Computed values

| formula | space group | case | method | remark | result |
|---|---|---|---|---|---|
| p-OSG (SiCOH) with 2 CH3 per 3 Si (cell composition Si₂₇C₁₈O₄₅H₅₄) | - | reaction Si-CH3 + H2O → Si-OH + CH4 of one molecule with one Si-CH3 bond, at one 1.84 Å bond picked for a low transition state, with the attacked Si bonded to 3 O and 1 C, and the leaving C to 3 H and 1 Si at angles of 110°, 111° and 111° to the bond | r²SCAN on r²SCAN+rVV10 geometries | barely checked against measurements; the glass is a bond-switching model; probably about 0.2 eV too low, to judge by coupled cluster on molecules | transition-state energy above the molecule's lowest state beside the bond 1.95 eV |
| wurtzite AlN with Zn on 18.8% of the cation sites and compensating vacancies on 6.25% of the N sites | - | stress-free, one quasi-random Al39Zn9N45 cell, single domain | PBEsol | not checked against measurements | piezoelectric tensor component e33 1.44 C m⁻²; piezoelectric tensor component e31 -0.51 C m⁻²; piezoelectric tensor component e15 -0.31 C m⁻²; e31,f -1.01 C m⁻² |
| CHCHCC on the Si-terminated (111) surface of CoSi₂ | - | - | rev-vdW-DF2 | - | smallest bond length between C of the adsorbate and Si of the surface 1.79 Å; smallest bond length between C of the adsorbate and Co of the surface 1.92 Å; longest intra-adsorbate C-C bond length 1.49 Å; r(C–H) within the adsorbate 1.09 Å |
| Si(111), with one H on each top Si atom | - | etch step (*Si)SiF3 + HCl(g) → *SiH + SiClF3(g) (HCl breaking the last Si-Si back bond), 1.15 nm² cell | HSE06-D3(BJ)//r²SCAN+rVV10 | not checked against measurements | E_ads = E(surface + reactant) − E(surface) − E(reactant) -0.21 eV; overall reaction energy (isolated reactants to isolated products) -0.49 eV; adsorbed product complex energy with respect to the isolated reactants -0.74 eV; E_des of the gaseous product 0.25 eV |
| wurtzite AlN with Mg on 8.33% of the cation sites and Ti on 8.33% of the cation sites | - | stress-free, one quasi-random Al40Mg4Ti4N48 cell, single domain | PBEsol | the same calculation in r2SCAN+rVV10 missed its lab check | piezoelectric charge coefficient (d33) 9.7 pm/V; piezoelectric charge coefficient (d31) -3.6 pm/V; piezoelectric charge coefficient (d15) -2.8 pm/V; d33,f (clamped film, along c) 6.78 pm/V |
| cubic PdAl | #198 | substitutional O (O_Pd) in the off-centre configuration | PBEsol + defect scattering theory | not checked against measurements | dρ_0/dc (c → 0) 58.9 μΩ cm per at.% |
| gas-phase ligand exchange Pt(CH3)3Cp + AlH3 → PtH(CH3)2Cp + AlH2(CH3) | - | - | PBE0-D3(BJ)//ωB97X-D3(BJ) | not checked against measurements | enthalpy change from reactants to products at 298 K -60.1 kJ/mol |
| amorphous In-Zn oxide (In:Zn = 1:3) | - | O atom (bonded to 1 In and 3 Zn; 2.80 Å from the defect) at interstitial H (charge -1; as H on metal; nearest metals Zn at 1.7 Å, Zn at 1.7 Å, Zn at 2.6 Å, In at 3.0 Å and Zn at 3.1 Å) | LAK on r²SCAN geometries | such values missed their lab check; a learned potential made the glass; usually not the lowest form at this charge; includes a lasting rearrangement of the glass | ¹⁷O quadrupolar coupling constant C_Q 2.57 MHz |
| bare (110)-oriented molybdenum surface | - | C atom (in C12H11Mo; bonded to H, 2 C and Mo; one of 6 alike) of reacted Mo(C6H6)2 (split into C12H11Mo (on Mo) and H (on Mo)), coverage 0.89 per nm² | PBEsol ΔSCF on r²SCAN+rVV10 geometries | not checked against measurements; other products may be lower | core-level C 1s binding-energy shift (relative to C bonded to H, 2 C and Mo in gaseous Mo(C6H6)2, after adding the adsorbate-free surface's work function) -0.75 eV |
| reaction N(CH₃)₂(a) → CH₃NCH₂(a) + H(a) on Al-terminated γ-TiAl(110) | - | - | RPBE//rev-vdW-DF2 | - | activation energy (Ea) relative to the adsorbed reactant state 1.42 eV |
| Hf(NEtMe)4 adsorbed on amorphous Al2O3 with 7.2 F per nm² | - | coverage 0.45 per nm², intact | r²SCAN+rVV10 | one small patch, and a learned potential made the glass; the surface is metastable, as it has a lower form; a bond of the surface opens | shortest Hf_ads–F_surf bond distance 2.23 Å; shortest N_ads–Al_surf bond distance 1.93 Å; largest Δd(Hf-N) on adsorption 0.207 Å; largest Δd(C-N) on adsorption 0.057 Å; largest Δd(C-H) on adsorption -0.013 Å |
| reaction Rh(C2H4)(Cp)* → Rh(C2H4)* + (Cp)* on Al/Rh-terminated RhAl(110) | - | - | r²SCAN+rVV10//rev-vdW-DF2 | the same calculation in rev-vdW-DF2 missed its lab check | activation energy (Ea) relative to the adsorbed reactant state 0.45 eV |
| β-Ga₂O₃ | #12 | Ga monovacancy neighboring Si incorporated on the Ga sublattice, charge -1, spin 1/2, on the Ga site with 4 O at a mean 1.84 Å and the Ga site with 4 O at a mean 1.84 Å, about Cs symmetry, nucleus: O with 3 Ga at 2.01 to 2.07 Å, with the most spin | r²SCAN on HSE06 geometries | this charge is never the stable one | ¹⁷O quadrupolar coupling constant CQ -12.3 MHz; site spin magnetisation (Voronoi-cell integration) 0.779 electrons |
| amorphous SiO₂ with 4.1 OH/nm² | - | reaction [CHO2]* + HfCl4 → Cl* + [CHO2]HfCl3 at a full inhibitor layer of HCOOH (bound by HCOOH + OH* → CHO2* + H2O; 4.1 per nm²), 1.45 nm² cell | optB88-vdW//r²SCAN+rVV10 | not checked against measurements; one patch of a glass that a learned potential made; the slab has a lower form | final-state energy with products adsorbed, relative to reactants at infinite separation -0.87 eV; overall reaction energy, separated reactants to separated products 0.22 eV |
| near-interface O dangling bond back-bonded to three Hf for amorphous HfO₂ on monolayer WS₂ | - | 1.5 Å into the amorphous HfO2 from interface 2 | HSE06+D3(BJ) | one site in one model | total spin magnetisation in charge state -1 0.00 μ_B; nearest-neighbor distance of the O atom, to Hf, charge state -1 2.069 Å; intrinsic atomic orbital (IAO) partial charge of O in charge state -1 -0.82 e |
| AbA BcB-stacked MoS₂ bilayer at 0° twist | - | under a vertical pressure of 1 GPa, sites lettered from the bottom, anions in capitals | optB86b-vdW | not checked against measurements | Δφ (electrostatic potential in vacuum, above minus below) -74.3 mV; in-plane rigid-layer mode frequency 25.9 cm-1; rigid-layer breathing mode frequency 43.2 cm-1; VB splitting at K (top two bands) 81 meV; site-averaged interlayer electrostatic potential difference φ_upper − φ_lower -72.2 mV |
| gaseous ZnFCl | - | name: chlorofluorozinc | CCSD(T)//ωB97X-D3(BJ) | - | IP_vert 12.16 eV |
| V_O near the a-Al₂O₃/bixbyite-In₂O₃(001) interface | - | 1.9 Å into the amorphous Al2O3 from interface 1, at a site bonded to 3 Al | HSE06 | one site in one model; shallow levels aren't counted; includes a wider rearrangement of the stack; a lower structure may be missing | lowest-energy charge state throughout the gap of In₂O₃ (bixbyite) 2 e |
| a-Si₃N₄ with an areal density of 4.3 per nm² for NH₂ and 4.3 per nm² for NH | - | reaction MoO2Br2 → MoO2Br2* (in which the surface's Si-N bond parts) at a full inhibitor layer of acetic acid (bound by AcOH + NH2* → C2H3O2* + NH3; 4.3 per nm²), 1.16 nm² cell | r²SCAN+rVV10 | one patch of a glass that a learned potential made; the slab has a lower form | Bader charge of the reacting Si atom at the transition state 3.21 e; Bader charge of the reacting N atom at the transition state -1.74 e; Bader charge of the reacting Mo atom at the transition state 2.40 e; Bader charge of the reacting O atom at the transition state -1.16 e |
| Ti in place of one Si atom 2.7 Å below the Si-terminated hexagonal MoSi2(10-11) surface | - | - | r²SCAN+rVV10 on rescaled rev-vdW-DF2 geometries | the same calculation in rev-vdW-DF2 missed its lab check on pure metals | E_f(Ti_Si) with respect to solid Ti and Si 0.16 eV; E_segr from a like site at 4.5 Å depth to this site (negative if exothermic) -0.35 eV |
| Ru (0001), bare | - | reaction Hf(NEtMe)4 → C12H31HfN4* + H* (by C-H scission; Hf(NEtMe)4 = tetrakis(ethylmethylamido)hafnium) at a full inhibitor layer of butanal (bound by butanal → C4H7O* + ½ H2; 3.8 per nm²), 1.57 nm² cell | r²SCAN+rVV10 | not checked against measurements; the inhibitors move aside, over an unknown barrier | final-state energy with products adsorbed, relative to reactants at infinite separation 0.13 eV |
| first transition state in the aqueous cleavage of the Si-O bond of Si(OH)2-O in the ring Si(OH)2O(SiH2O)3 (a cluster model of SiO2) by HF | - | 3 further explicit waters, etchant at 1 mol/L, associative path; at this point: Si-F forms and 2 H transfers | ωB97M-V/SMD//B3LYP-D4 | - | WBI(Si–O_leaving) 0.62; q_IAO(central Si) 1.91 e; IAO charge q(O) of the leaving atom -1.02 e; Wiberg index of the developing Si···F bond 0.25 |
| one Na atom on a free-standing pristine HfS₂ monolayer with the octahedral 1T structure | - | - | rev-vdW-DF2 on r²SCAN+rVV10 geometries | the same calculation in r2SCAN+rVV10 missed its lab check; may not be converged | transition-state energy relative to the isolated atom, for passage through the sheet 2.59 eV |
| F–Zn pair (neutral atoms, isolated) | - | lowest electronic state found, relative to the separate atoms | scalar-relativistic Hartree-Fock | not checked against measurements | interatomic potential energy U(r) at r = 0.15 Å 9157.4 eV; interatomic potential energy U(r) at r = 0.2 Å 5200.7 eV; interatomic potential energy U(r) at r = 0.25 Å 3274.9 eV; interatomic potential energy U(r) at r = 0.3 Å 2213.2 eV; interatomic potential energy U(r) at r = 0.35 Å 1491.9 eV; interatomic potential energy U(r) at r = 0.4 Å 1022.2 eV |
| near-interfacial oxygen vacancy in the Al₂O₃/GaN(0001) system | - | 3.1 Å into the amorphous Al2O3 from interface 1, the Ga face, (0001), of GaN against Al2O3, at a site bonded to 3 Al | HISS | one site in one model; not converged with the cell's size; a lower structure may be missing; the same calculation in HSE06 missed its lab check | thermodynamic charge-state transition energy (+2/0) from the valence band top of GaN 3.18 eV |
| hydroxylated monoclinic ZrO2(-111), with 4.5 bridging OH per nm² | - | Si atom (in C3H9Si; bonded to 3 C, and to O of the surface) of the adsorbed product of the step O-H* + SiMe3(NMe2) → O-SiMe3* + HNMe2, coverage 0.75 per nm² | HSE06 ΔSCF on r²SCAN+rVV10 geometries | not checked against measurements; the product may have lower forms | Si 2p3/2 binding energy minus that of Si coordinated by one N and 3 C in gas-phase N-(trimethylsilyl)dimethylamine -0.38 eV |
| potassium interstitial in amorphous SiBCN with 8% hydrogen | - | charge +1, mean over cells | r²SCAN+rVV10 on r²SCAN geometries | not checked against measurements; the glass is a bond-switching model; the guest binds to a flaw of the glass in some cells | migration barrier over 10 Å from the lowest-energy site 1.50 eV |
| the reaction CH2NHCHC* → CHNHCHC* + H* on Ni(111) | - | - | harmonic transition-state theory on optB88-vdW//rev-vdW-DF2 | the same calculation in rev-vdW-DF2 missed its lab check on barriers | log10(kf/s⁻¹) at 200 °C 8.7; log10(kf/s⁻¹) at 300 °C 9.4; log10(kf/s⁻¹) at 400 °C 10.0; log10 of the reverse rate constant in s⁻¹ at 300 °C, per site at unit coverages 7.4 |
| monoclinic (P21/c) HfO2 with Si on 6.25% of the cation sites, with the dopants filling adjacent cation planes in turn, normal to the polar phase's c axis | - | stress-free, Hf30Si2O64 cell | HSE06 on r²SCAN+rVV10 geometries | not checked against measurements | shift of the highest occupied level from its position in the polar Pca2_1 phase, using anion alignment 0.04 eV; CBO with respect to the polar Pca21 phase, aligned at the anions -0.26 eV |
| 4H-SiC | - | F interstitial defect, in the lowest form on its migration path | r2SCAN | a rival form or path lies close; not checked against measurements | lowest principal value of the defect elastic dipole, q = -1, Fermi energy at the valence-band maximum (expansion positive) 11.2 eV; intermediate principal double-force moment of the defect (elastic dipole, positive = expansive), charge -1, Fermi level at the top of the valence band 11.2 eV; largest principal value of the elastic dipole tensor in charge state -1 with the Fermi level at the VBM (positive for lattice expansion) 16.0 eV |
| bare AlN(10-10) | - | band of the Mo-N stretch of N bonded to two Al and Mo (one mode per cell) at the reacting site after the step MoO2Cl2 → MoO2Cl* + Cl*, 0.9 nm² cell | r²SCAN+rVV10 | the product may have lower forms | mean bond distance of the stretching bonds 1.827 Å; Cartesian IFC between the bonded atoms in the bond direction 26.8 eV/Å²; share of the assigned vibration in the band 57 % |
| bilayer of WSSe (S-W-Se from the bottom) on WSe2 sliding from AbA BcB to AbA CaC stacking | - | sites lettered from the bottom, anions in capitals, strained to a common lattice | LDA | not checked against measurements; the LDA lacks long-range dispersion | interlayer binding energy (in AbA BcB stacking) 13.22 meV/Å² |